At the DFT (LDA) level, Ta2NbN3 (space group P-6) (+0.5% equibiaxial strain in (10-10)) (remark: doubtful) shows a density of states within about 0.2 eV of the Fermi energy of 0.110 states/eV per atom.
At the rev-vdW-DF2 level, NbPtSe2Te2 (space group Pm) shows a density of states within about 0.2 eV of the Fermi energy of 0.647 states/eV per atom.
At the DFT-PBEsol level, NiTi2 (space group Fm-3m) shows a density of states within about 0.2 eV of the Fermi energy of 1.770 states/eV per atom and an average Fermi velocity of 2.032 10⁵ m/s.
At the DFT-r2SCAN level, TaSnSe4 (space group P-3m1) shows a density of states within about 0.2 eV of the Fermi energy of 0.330 states/eV per atom.
According to DFT-PBE, Zr2Al (space group I4/mcm) (+1% equibiaxial strain in (001)) has a density of states within about 0.2 eV of the Fermi energy of 1.157 states/eV per atom.
At the DFT-PBE level, V2O5 (vanadium pentoxide) (space group Cmmm) (at the lattice parameters of Ta2O5) shows a density of states within about 0.2 eV of the Fermi energy of 0.361 states/eV per atom.
At the LAK level, CuNiCl4 (space group Cmmm) (at the lattice parameters of CuFeCl4) shows a density of states within about 0.2 eV of the Fermi energy of 0.678 states/eV per atom, a spin polarization around the Fermi energy of 48.98 % and a maximum site-projected spin moment of 1.505 μ_B.
According to SCAN, Hf2Zr2Si3Ge (space group Pm) has a density of states within about 0.2 eV of the Fermi energy of 0.245 states/eV per atom.
According to rSCAN, RbGaCuAs2 (space group P-4m2) (under 6 GPa pressure) (remark: doubtful) has a density of states within about 0.2 eV of the Fermi energy of 0.183 states/eV per atom.
At the DFT-PBE level, Eu2SeTe (space group R-3m) (-0.8% equibiaxial strain in (0001)) (remark: doubtful) shows a density of states within about 0.2 eV of the Fermi energy of 0.642 states/eV per atom and a spin polarization around the Fermi energy of 85.54 %.
According to DFT-r2SCAN, HfN (space group P63/mmc) (+3.6% uniaxial strain along [0001], other dimensions held) has a density of states within about 0.2 eV of the Fermi energy of 0.288 states/eV per atom, an energy difference ΔE with respect to the unstrained lattice of 25.79 meV per atom and a longitudinal stress in uniaxial tension (+) or compression (−) of 19.41 GPa.
According to revPBE, ZrGeSb (space group P4/nmm) has a density of states within about 0.2 eV of the Fermi energy of 0.343 states/eV per atom.
At the DFT-PBE level, bcc aluminum shows a density of states within about 0.2 eV of the Fermi energy of 0.425 states/eV per atom, an average Fermi velocity of 16.50 10⁵ m/s and a ΔE vs. HCP of 65.08 meV per atom.
At the SCAN level, SrInVO4 (space group I4mm) (under 2.5 GPa pressure) (remark: doubtful: a missing or small moment may come from starting with too little spin, or none) shows a density of states within about 0.2 eV of the Fermi energy of 0.255 states/eV per atom.
According to DFT (LDA), In2SbF (space group P-6m2) (under 2 GPa pressure) (remark: doubtful) has a density of states within about 0.2 eV of the Fermi energy of 0.440 states/eV per atom.
At the rSCAN level, TiMoRu3Ir3 (space group P4mm) shows a density of states within about 0.2 eV of the Fermi energy of 0.793 states/eV per atom.
According to DFT (LDA), D023 hafnium trialuminide (space group I4/mmm) has a density of states within about 0.2 eV of the Fermi energy of 0.281 states/eV per atom.
According to DFT (LDA), Ba2FeMoSe6 (space group I4/m) (under 6 GPa pressure) (remark: doubtful) has a density of states within about 0.2 eV of the Fermi energy of 0.627 states/eV per atom, a spin polarization around the Fermi energy of -54.19 % and a maximum site-projected spin moment of 2.154 μ_B.
According to rSCAN, CoV2RuO6 (space group R3) (+2% biaxial strain in the (0001) plane) (remark: doubtful: the run may have ended in a false, metastable or unconverged electronic or spin state) has a density of states within about 0.2 eV of the Fermi energy of 0.684 states/eV per atom, a spin polarization around the Fermi energy of 34.22 % and a maximum site-projected spin moment of 1.827 μ_B.
At the AM05 level, Zr3O (space group R-3c) (+0.5% uniaxial strain along [0001]) (remark: doubtful) shows a density of states within about 0.2 eV of the Fermi energy of 0.438 states/eV per atom.
At the DFT-PBE level, CsCrCl3 (space group P63/mmc) (on the lattice of CsCuCl3) shows a density of states within about 0.2 eV of the Fermi energy of 0.500 states/eV per atom, a spin polarization around the Fermi energy of 100 % and a maximum site-projected spin moment of 3.990 μ_B. In experiments on unstrained CsCrCl3 (phase not stated), the ordered moment is 3.2 μB (for Cr, neutron diffraction).
According to DFT-PBE, Si2CGe (space group Cm) (+1% equibiaxial strain in (010)) (remark: doubtful: the k-mesh, or the interpolation on it, may be too coarse) has a density of states within about 0.2 eV of the Fermi energy of 0.143 states/eV per atom.
At the DFT-r2SCAN level, fcc Ca (space group Fm-3m) (at 8 GPa) (remark: doubtful) shows a density of states within about 0.2 eV of the Fermi energy of 0.848 states/eV per atom.
At the LDA+SOC level, WMoN2 (space group P3m1) (under 6 GPa pressure) shows a density of states within about 0.2 eV of the Fermi energy of 0.336 states/eV per atom.